At the r2SCAN level, Ir₂Rb₃H₉ in P6₃/mmc, hexagonal shows an E_form of -0.4 eV per atom.
According to r2SCAN, SnAlEu in P6₃/mmc, hexagonal has an E_form of -0.6 eV per atom.
According to r2SCAN, AmCuRa₂O₆ in I4/mmm, tetragonal has an E_form of -2.3 eV per atom.
According to r2SCAN+rVV10, CuYRbBr₆ in P1, triclinic has an E_form of -1.5 eV per atom.
According to r2SCAN, CuSO4 in C2/c has an E_form of -1.2 eV per atom. Experiment gives CuSO4 (chalcocyanite, Pnma) a formation enthalpy of -771.4 kJ/mol, or -1.333 eV/atom (298.15 K).
According to r2SCAN, Sn₅AgMg₆ in Cmmm, orthorhombic has an E_form of -0.1 eV per atom.
At the r2SCAN+rVV10 level, C₉H₁₄ClNO₄S₂ in P1̄, triclinic shows an E_form of -0.4 eV per atom.
According to r2SCAN+rVV10, CsNaAsH in P3m1 has an E_form of -0.5 eV per atom.
According to r2SCAN, ZnSrPF in P4/nmm, tetragonal has an E_form of -2.1 eV per atom.
At the r2SCAN level, Co5Ir in Amm2 shows an E_form of 0.0 eV per atom.
According to r2SCAN, In₂AuMg₅ in Pbam, orthorhombic has an E_form of -0.2 eV per atom.
At the r2SCAN+rVV10 level, Na3Li3CdI8 in R-3m shows an E_form of -1.3 eV per atom.